[PBE+D3(BJ)] Si2CGe (R3m), neutral oxygen interstitial, 28-atom cell: average DOS within approximately ±0.4 eV of the Fermi level = 0.104 states/eV per atom
[DFT-PBEsol] NiSbS (P213), neutral antimony on the sulfur site, 24-atom cell: average DOS within approximately ±0.4 eV of the Fermi level = 0.424 states/eV per atom